DFT results

| Crystal | Space group | Theory | Result |
|---|---|---|---|
| SnIn3K3S8 | R-3m | r2SCAN+rVV10 | occupied Sn 5s band center relative to the valence band maximum -7.14 eV; tin 5p occupation number per atom 2.0; sulfur 3p occupation number per atom 4.8; occupied S 3p band center relative to the valence band maximum -1.65 eV |
| Ba2UTe4 | Pbam | r2SCAN+rVV10 | occupied Te 5s band center relative to the valence band maximum -10.23 eV; tellurium 5p occupation number per atom 4.9; occupied Te 5p band center relative to the valence band maximum -1.89 eV |
| PuCsBr5 | P-1 | r2SCAN+rVV10 | occupied Br 4p band center relative to the valence band maximum -1.56 eV |
| NaCdInCl6 | P-31c | r2SCAN+rVV10 | occupied Cl 3p band center relative to the valence band maximum -1.21 eV |
| HgLaKBr6 | P-31c | r2SCAN+rVV10 | occupied Hg 5d band center relative to the valence band maximum -5.18 eV; bromine 4p occupation number per atom 5.5; occupied Br 4p band center relative to the valence band maximum -1.09 eV |
| KAuNpTe3 | Cmcm | r2SCAN+rVV10 | occupied Np 5f band center relative to the valence band maximum -0.99 eV; tellurium 5s occupation number per atom 1.7; occupied Te 5s band center relative to the valence band maximum -10.67 eV; tellurium 5p occupation number per atom 4.5; occupied Te 5p band center relative to the valence band maximum -2.10 eV |
| SnNp2Rb2Se6 | C2/m | r2SCAN+rVV10 | occupied Sn 5s band center relative to the valence band maximum -5.02 eV; tin 5p occupation number per atom 1.6; selenium 4p occupation number per atom 4.6; occupied Se 4p band center relative to the valence band maximum -2.17 eV |
| TiInNa2S4 | P2/m | r²SCAN | occupied S 3p band center relative to the valence band maximum -3.36 eV |
| ordered GaSe0.5S0.5 | P-3m1 | r2SCAN+rVV10 | occupied S 3p band center relative to the valence band maximum -3.54 eV |
| MnEuSrSe3 | Cmcm | r2SCAN+rVV10 | occupied Se 4p band center relative to the valence band maximum -3.69 eV |
| SnBeCs2Se4 | Fddd | r2SCAN+rVV10 | occupied Se 4p band center relative to the valence band maximum -1.56 eV |
| Ba2MgGa2P4 | C2/m | r²SCAN | occupied P 3p band center relative to the valence band maximum -2.41 eV |
| PaKBr5 | C2/c | r2SCAN+rVV10 | occupied Br 4p band center relative to the valence band maximum -3.31 eV |
| Cs2GeS3 | C2/m | r2SCAN+rVV10 | occupied S 3p band center relative to the valence band maximum -1.37 eV |
| Sn3Rh2S3 | R-3 | r²SCAN | occupied S 3p band center relative to the valence band maximum -4.22 eV |
| AuBiSrTe3 | P2_1/m | r2SCAN+rVV10 | occupied Te 5s band center relative to the valence band maximum -11.19 eV; tellurium 5p occupation number per atom 4.7; occupied Te 5p band center relative to the valence band maximum -2.65 eV |
| Na2InVBr6 | P1 | r2SCAN+U+rVV10 | occupied Br 4p band center relative to the valence band maximum -2.62 eV |
| NiYRbS3 | P2_1/m | r2SCAN+rVV10 | occupied S 3p band center relative to the valence band maximum -2.48 eV |
| Fr2AgBiCl6 | Fm-3m | r2SCAN+rVV10 | occupied Cl 3p band center relative to the valence band maximum -2.83 eV |
| PuLiRbBr5 | C2/c | r2SCAN+U | occupied Br 4p band center relative to the valence band maximum -1.91 eV |
| SbTeCl | P3m1 | r2SCAN+rVV10 | occupied Te 5p band center relative to the valence band maximum -2.35 eV; chlorine 3p occupation number per atom 5.5; occupied Cl 3p band center relative to the valence band maximum -3.11 eV |
| CoCe8S17 | C2/m | r²SCAN | occupied S 3p band center relative to the valence band maximum -2.69 eV |
| PbAc2I2 | R-3m | r2SCAN+rVV10 | occupied Ac 5f band center relative to the valence band maximum -2.18 eV; iodine 5p occupation number per atom 5.2; occupied I 5p band center relative to the valence band maximum -3.59 eV |
| In2Te3 | C2/m | r2SCAN+rVV10 | occupied Te 5p band center relative to the valence band maximum -2.17 eV |
| Au2CuPS4 | P1 | r²SCAN | occupied S 3p band center relative to the valence band maximum -4.23 eV |
| CoLi2GeS4 | Pc | r²SCAN | occupied S 3p band center relative to the valence band maximum -2.54 eV |
| KGaSb4 | Pnma | r2SCAN+rVV10 | occupied Sb 5s band center relative to the valence band maximum -9.01 eV; antimony 5p occupation number per atom 3.4; occupied Sb 5p band center relative to the valence band maximum -2.57 eV |
| Rb2NiWS4 | Fddd | r2SCAN+rVV10 | occupied S 3p band center relative to the valence band maximum -3.78 eV |
| SnMgBa2Te5 | Cmc2_1 | r2SCAN+rVV10 | occupied Te 5s band center relative to the valence band maximum -10.32 eV; tellurium 5p occupation number per atom 4.9; occupied Te 5p band center relative to the valence band maximum -1.74 eV |
| HgCu2SiS4 | I-42m | r²SCAN | occupied S 3p band center relative to the valence band maximum -4.15 eV |
| PaCs2Br2Cl4 | C2/m | r2SCAN+rVV10 | occupied Br 4p band center relative to the valence band maximum -3.46 eV; chlorine 3p occupation number per atom 5.4; occupied Cl 3p band center relative to the valence band maximum -4.06 eV |
| CdBiSe2Br | C2/m | r2SCAN+rVV10 | occupied Se 4p band center relative to the valence band maximum -2.12 eV; bromine 4p occupation number per atom 5.6; occupied Br 4p band center relative to the valence band maximum -2.14 eV |